Computed values

Formula	Symmetry	Functional	Logarithmic volume derivative of the magnetic moment	Bulk modulus of elasticity [GPa]
orthorhombic Fe7Ni5	Cmmm	r²SCAN	0.49	185
Ba3ZnFe2O9	P-3m1	r²SCAN+U	0.85	126
triclinic CrV3S6	P-1	r²SCAN	0.68	68.9
orthorhombic Fe2CoSi	Immm	r²SCAN	0.72	196
rhombohedral Fe2Co2Al	R-3m	r²SCAN	0.65	170
orthorhombic LaFe2Al8	Pbam	r²SCAN	3.73	96.4
triclinic ZnFeP2O7	P-1	r²SCAN+U	0.01	98.9
trigonal Zr2CoCuSn2	P3m1	r²SCAN	8.14	114
monoclinic MnFe2InC	C2/m	r²SCAN	0.88	136
tetragonal Cr2RuPt9	P4/mmm	r²SCAN	1.54	236
orthorhombic CuPt2RhO6	Cmmm	r²SCAN	0.37	213
tetragonal HfRu4Zn2Ge	P4/mmm	r²SCAN	3.98	211
tetragonal Ca2CoPt4Ge3	P-4m2	r²SCAN	0.49	114
tetragonal VPd9In2	P4/mmm	r²SCAN	4.82	163
monoclinic MnPd3Ga	C2/c	r²SCAN	0.33	154
Ba2MgIn	Cmcm	r²SCAN	1.15	22.3
orthorhombic V2RhIr	Amm2	r²SCAN	19.4	250
hexagonal Zr2Co3Ge	P6_3/mmc	r²SCAN	18.0	143
MnCo2NiGa4	R-3m	r²SCAN	0.72	157
orthorhombic Ti4Nb4Al	Fmmm	r²SCAN	2.58	125
orthorhombic Mn2CuAl3	Cmmm	r²SCAN	1.10	110
tetragonal Hf2CoCu	P4/mmm	r²SCAN	1.82	142
Sc6CoGa2	P-62m	r²SCAN	0.49	76.5
tetragonal PdPt2Cu	P4/mmm	r²SCAN	9.46	219
hexagonal BaVSe3	P63/mmc	r²SCAN	0.32	44.8
orthorhombic V2MnIr3	Cmmm	r²SCAN	1.63	251
Y8NiZn2	C2/m	r²SCAN	1.24	51.1
monoclinic Ti3Cu4Ga2	C2/m	r²SCAN	2.29	133
orthorhombic BiCr2IrO8	Cmmm	r²SCAN+U	0.63	208
Ni6Rh2Zn	C2/m	r²SCAN	0.81	212
orthorhombic Ba3Sr2Pt	Immm	r²SCAN	0.80	13.1
cubic LaFeGa3	Pm-3m	r²SCAN	2.29	78.5